[LAK on r2SCAN geometries] a-InGaZnO4 (low density, 4.75 g/cc), O atom (bonded to 1 In and 2 Ga at 1.83 to 2.19 Å), defect-free, quenched sample 8 (remark: such values missed their lab check; a learned potential made the glass): ¹⁷O C_Q = 4.86 MHz
[harmonic transition-state theory on rev-vdW-DF2] elementary step HI* + Cl* ⟶ HCl* + I* on Cl-precovered Ru(0001) at 7.9 Cl per nm², 1.02 nm² cell (remark: this method missed its lab check on clean surfaces' barriers; an adsorbed state may be short-lived; the barrier may be too high, as the path starts above the reactants' lowest state): log10 k_fwd (s⁻¹ per site, unit coverages) at 200 °C = 3.2, log10 k_fwd (s⁻¹ per site, unit coverages) at 300 °C = 4.6, log10 k_fwd (s⁻¹ per site, unit coverages) at 400 °C = 5.6